When Mo on In's site in InAlP2 [P-4m2] is calculated with DFT-r2SCAN, the distance from the Mo atom to its nearest neighbour, P (charge +1) is 2.40 Å and the displacement of the Mo atom from the lattice site (charge +1) is 0.02 Å.